Computed values

Rh2PrP2 [No. 129]; r2SCAN meta-GGA (remark: 4f moments left out); net spin moment: 0.0 μB/atom
InMn3C [No. 221]; GGA-PBEsol; net spin moment: 0.8 μB/atom
VV⁰ in 3C-SiC with side C at (+2, +2, +2)% strain; ΔSCF r2SCAN with Berry-phase dipoles; z component of the Stark dipole: -1.99 D
CaCsAs [No. 129]; HSE06 hybrid DFT; theoretical Eg (direct): 2.52 eV
CFBr2(CH3); VASP (vdW-DF2); lattice energy: 60.1 kJ/mol; V_mol: 80.2 cm³/mol
ScCoRa3O6 [No. 63]; r2SCAN meta-GGA; ρ_calc: 7.70 g cm⁻³; cohesive energy: 5.35 eV/atom
Cu3Th2CaSi3 [No. 187]; r2SCAN meta-GGA; formation enthalpy: -0.6 eV/atom
leiteite ZnAs2O4; r2SCAN+D4; net spin moment: 0.0 μB/atom
MgBiLiCl6 [No. 149], (0001) surface plane, against: GaAs; band alignment (HSE06, as a correction to r2SCAN+rVV10); HSE06 CBO vs. GaAs: 0.17 eV; valence-band discontinuity ΔEv seen by holes from GaAs (HSE06 hybrid functional): 2.97 eV; HSE06 limiting barrier height for carriers from GaAs: 0.17 eV
Si: the Si(001) surface with 1 B, 1 Ge and 1 Si added, structure 66dfc8; our DFT code (PBEsol); net change in energy since the start: -0.58 eV
Ga2O3 [No. 139]; r2SCAN+rVV10; net spin moment: 0.0 μB/atom
0.7 µm of Al3InAs4, doped to 1e15 cm⁻³; GGA-PBEsol; energy of formation from the binary constituents: 8.6 meV atom⁻¹
ScNa3Cl6 [No. 14]; HSE06 hybrid DFT; average volume per atom: 24 Å³/atom
delafossite CuAlO2 [R-3m]; HSE06 hybrid DFT; theoretical band gap: 3.5 eV
Pd5InP [P4/mmm]; r2SCAN meta-GGA; net spin moment: 0.0 μB/atom
Rh2CaSi2 [No. 139], (001) surface plane, another cut; r2SCAN meta-GGA; work function φ: 2.4 eV
Cu2MgEr2 [No. 127], (201) surface plane; RPBE; N adsorption energy (RPBE): -1.90 eV
IrMg2H7 [No. 166]; r2SCAN meta-GGA; formation enthalpy: -0.4 eV/atom
Pd3Lu4 [No. 220]; r2SCAN meta-GGA; net spin moment: 0.0 μB/atom
BiBaKO4 [No. 107]; DD-r2SCANH with spin-orbit coupling; theoretical band gap: 3.4 eV
CuSr2LiO4 [No. 139]; r2SCAN meta-GGA; net spin moment: 0.0 μB/atom
rutile SnO2 [P42/mnm], (110) surface; band alignment in G0W0 (on r2SCAN's bands); G₀W₀ ionisation potential (IP): 9.60 eV; electron affinity χ of the lowest-energy surface from G_0W_0: 6.20 eV; vs measured: SnO2 (P42/mnm): ionisation energy 7.9 eV (valence band maximum relative to vacuum), electron affinity 4.8 eV
Cs2Sn2S3 [I213]; r2SCAN+rVV10; formation enthalpy: -0.9 eV/atom
Mg2RhTaO6 [R3]; DD-r2SCANH with spin-orbit coupling; theoretical band gap: 4.8 eV